DFT results

At the r2SCAN level, orthorhombic CoMoB (Pnma) shows a theoretical density of 9.11 g/cm^3, a signed distance to the hull of all other phases (positive above) of 4 meV atom⁻¹, a cohesion energy of 5.87 eV atom⁻¹ and an electronic density of states at the Fermi level N(EF) of 0.26 per eV per atom.
According to r2SCAN, cubic ordered Zr0.125Ti0.875N (Fm-3m) has a bulk modulus of 289 GPa.
At the r2SCAN with the RPA's correction level, a neutral Ga vacancy in NbGa3 (I4/mmm) shows a RPA-corrected E_f(VX) for the most electronegative element X of 0.90 eV.
At the r2SCAN+U level, orthorhombic VTi2O4 (Imma) shows a calculated smallest direct gap of 0.73 eV.